Simulation summary

ordered La₃SnTe₀.₅Se₁.₅ (space group C2/m) / r2SCAN+rVV10 / La 5d PDOS at EF (states/eV/La atom) 0.54 / La 4f PDOS at EF (states/eV/La atom) 0.094 / Sn 5s PDOS at EF (states/eV/Sn atom) 0.001 / Sn 5p PDOS at EF (states/eV/Sn atom) 0.19 / Te 5s PDOS at EF (states/eV/Te atom) 0.002 / Te 5p PDOS at EF (states/eV/Te atom) 0.061
CaPt2Zn (space group R-3m) / DFT (r2SCAN) / ε2 at 3 eV excluding the intraband (Drude) term 12 / ε2 at 5 eV excluding the intraband (Drude) term 5.4
Hf3TiSn2C2 (space group P3m1) / DFT (r2SCAN) / average atomic basin volume of hafnium from Bader analysis 13.7 Å3 / average atomic basin volume of titanium from Bader analysis 10.2 Å3 / average atomic basin volume of tin from Bader analysis 27.1 Å3 / average atomic basin volume of carbon from Bader analysis 14.2 Å3
Al₃AuHf₄ (space group Pmm2) / DFT (r2SCAN) / Fermi-level density of states 0.67 per eV per atom
ZrPd5Zn4 (space group P4/mmm) / DFT (r2SCAN) / calculated VBM–CBM gap 0.00 eV
Zr₄GeC₂Bi (space group P6̄m2) / DFT (r2SCAN) / colour parameter L* 77 / CIELAB red-green coordinate a* -3 / CIELAB yellow-blue coordinate b* 5 / CIELAB chroma 6
Al₃RhHf₂ (space group P6₃/mmc) / DFT (r2SCAN) / bulk modulus 150 GPa
GaCuY₂ (space group Fm3̄m) / DFT (r2SCAN) / colour parameter L* 74 / CIELAB red-green coordinate a* 4 / CIELAB yellow-blue coordinate b* 0.00 / CIELAB chroma 4